Simulation summary

| Compound | Space group | Case | Method | DOS near E_F (about ±0.4 eV) [states/eV per atom] | Spin polarization near the Fermi level [%] | Maximum site-projected spin moment [μB] |
|---|---|---|---|---|---|---|
| NiGaSi2O6 | R3 | R3 ordering, 100% unlike pairs | r2SCAN | 0.304 | -89.34 | 1.082 |